Zr-substituted perovskite PbTiO₃ (2 Zr on Ti sites per 8 formula units), one quasi-random cell, stress-free, space group P4mm, pseudocubic axes a ≤ b ≤ c by PBEsol on r2SCAN+rVV10 geometries (remark: this method missed its lab check; functionals give different forms of the perovskite cell) → electronic dielectric constant along a 6.89, ε∞ along b 6.89, high-frequency relative permittivity parallel to the c axis 6.44
amorphous In-Ga oxide (In:Ga = 2:1), O atom (bonded to 2 In and 1 Ga; 3.20 Å from the defect) at interstitial H (charge -1; as H on metal; nearest metals In at 1.9 Å, In at 2.0 Å, In at 2.3 Å, Ga at 3.2 Å and In at 3.3 Å) by HSE06 on r2SCAN geometries (remark: such values missed their lab check; a learned potential made the glass; usually not the lowest form at this charge) → ¹⁷O C_Q 5.87 MHz
beta-silicon nitride (#176), Tc_{Si} defect, charge +2, spin 1/2, about Cs symmetry, nucleus: Si with 4 N at 1.71 to 1.78 Å, 3.05 Å from the atom with the most spin by DD-PBE0 on HSE06 geometries (remark: the isotropic part lacks core polarization) → isotropic part of the ²⁹Si hyperfine tensor -27.0 MHz, anisotropic part b of the silicon-29 hyperfine interaction (where A∥ = a + 2b) -2.55 MHz
indium zinc oxide (amorphous, 2 In per 1 Zn), O atom (bonded to 2 In and 2 Zn at 1.96 to 2.35 Å), defect-free, quenched sample 5 by r2SCAN with semicore states (remark: such values missed their lab check; a learned potential made the glass) → ¹⁷O C_Q -2.63 MHz